Formula; Space group; Case; Theory; Remark; top zone-centre optical mode [cm⁻¹]
lithium nitride; #191; ε_biax = -1% in the (0001) plane; PBEsol; without LO-TO splitting; 683